Computed values

compound  symmetry  theory  result
CaFe3Al9 intermetallic  C2/m  r²SCAN  resistivity–mean free path product along the worst axis 26.9 ×10⁻¹⁶ Ω m²; spin polarisation of the current 44 %
Cs2AlP3O10  P21/c  r²SCAN  stiffness matrix element C44 20.2 GPa; stiffness matrix element C55 23.4 GPa; stiffness matrix element C66 15.1 GPa; stiffness matrix element C15 -3.8 GPa; stiffness matrix element C25 -10.9 GPa; stiffness matrix element C35 -2.5 GPa
Sr2Cu6GaAl  R-3m  r²SCAN  Bader volume averaged over Sr sites 20.5 Å³; Bader volume averaged over Cu sites 19.7 Å³; Bader volume averaged over Ga sites 18.1 Å³; Bader volume averaged over Al sites 13.8 Å³
Ca4Te3I2  C2/m  r2SCAN+rVV10  minimum calcium–tellurium bond distance d_min 3.08 Å; minimum calcium–iodine bond distance d_min 3.20 Å
CoIr6Pt intermetallic  C2/m  r²SCAN  net magnetic moment μ 0.31 μ_B/atom
Ho2Mo3Si4 (holmium molybdenum silicide)  P21/c  r²SCAN  Bader partial charge averaged over Ho sites 1.45 e; Bader partial charge averaged over Mo sites 0.19 e; Bader partial charge averaged over Si sites -0.87 e
NiPd2Cu3  P-1  r²SCAN  shortest Cu–Cu distance 2.53 Å; minimum nickel–copper bond distance d_min 2.55 Å; minimum nickel–palladium bond distance d_min 2.58 Å
SeS  C2  r2SCAN+rVV10  energy separation between the two highest valence bands 0.68 eV
Ba4InSn intermetallic  C2/c  r²SCAN  cell volume per atom 49.7 Å3/atom
monoclinic cobalt monogermanide  C2/m  r²SCAN  stiffness matrix element C46 -8.7 GPa
BiOS  I4/mmm  r2SCAN+rVV10  computed lowest direct bandgap including spin-orbit interaction 1.01 eV
BiCm3Sn4O14  R-3m  r²SCAN  absolute local spin moment on curium including SOC 6.17 μ_B; total spin magnetic moment with spin-orbit coupling 6.83 μB per formula unit